Computed values

ordered W₀.₅Mo₀.₅STe (space group P3m1, No. 156), P dopant on a Te site (next to 3 W), 1-in-8 replacement by PW91 (remark: doubtful: it includes the strain energy of another functional's geometry) → ΔE_sub 0.02 eV
ordered Hf₀.₅Zr₀.₅N (space group R3̄m, No. 166), neutral Hf-on-Zr antisite, 28-atom supercell, referenced to the pure elements by PET-OMAD-S (machine-learned potential) → ΔEf 0.11 eV
(110) SnWO₄ surface (space group I4₁md, No. 109), thickness t = 4.8 Å by r2SCAN+D3(BJ) → electron affinity (EA) 2.74 eV
In3As2Sb (space group P3m1), neutral Sb-on-In antisite (next to 4 As), 24-atom cell, from the pure elements by r²SCAN (remark: doubtful) → ΔEf 1.85 eV
Si3GeO8 (space group C2), neutral Ge-on-Si antisite (site 1 of 2), 24-atom cell by HSE06@PBE → calculated maximum bandgap in the neighbourhood of the Fermi energy 6.471 eV, calculated energy separation between the highest filled and lowest empty states 6.471 eV
CdMgSSe (space group R3m), (11-20) surface, 6.3 Å film by PBE → electron affinity (EA) 3.82 eV
(101) L10 CoPt surface, thickness t = 10.9 Å by MEAM (force field) → surface energy σ 1.93 J/m2
Sc2InAlN4 (space group C2/m), (010) surface, 4.8 Å film by LDA → electron affinity (EA) 3.66 eV
(100) InAl₂As₃ surface (space group I4̄m2, No. 119), thickness t = 6.1 Å by revPBE → electron affinity (EA) 4.68 eV
MgZnSe2 (space group P3m1), (11-20) surface, 8.2 Å film by PBEsol → valence band maximum below the vacuum level 6.05 eV
MnO (space group R-3m), N substituting for O, 1 in 14 by r²SCAN (remark: doubtful) → total spin magnetic moment of the cell 0.032 μB, largest atomic spin magnetic moment 4.438 μB
ordered Hf₀.₅Ti₀.₅O₂ (space group Pc, No. 7), neutral H interstitial, simulation box of 24 atoms by TPSS → total spin magnetic moment of the cell 1 μB, largest atomic spin magnetic moment 0.466 μB
ScCdInO₄ (space group R3m, No. 160) by PBE → harmonic average of the effective mass of holes over crystal directions 2.083 m_0
CrVO4-type FeVO₄, Sn dopant on a vanadium site, 1-in-6 replacement by PBE (remark: not the ground state) → calculated energy separation between the highest filled and lowest empty states 0.091 eV
ordered In₀.₆Al₀.₂Ga₀.₂P (space group Cm, No. 8) by PBE → harmonic average of the effective mass of holes over crystal directions 0.418 m_0, formation energy referenced to the Imm2 phases of In₃Al₂P₅ and In₃Ga₂P₅ 0.621 meV per atom
(100) orthorhombic YAlO₃ surface, thickness t = 5.3 Å by revPBE → valence band maximum below the vacuum level 5.60 eV